amorphous SiO2 with 4.1 OH per nm², band of the Si-O stretch of OH bonded to Mo and Si (one mode per cell) at the reacting site before the step O-H* + O-MoCl4* → (O)2MoCl3* + HCl (earlier: MoCl5 binds at O-H and loses Cl as HCl), 1.5 nm² cell; r²SCAN+rVV10 (remark: one small patch, and a learned potential made the glass; less sure, as it couples to atoms that were held); contribution of the assigned motion to the band 67 %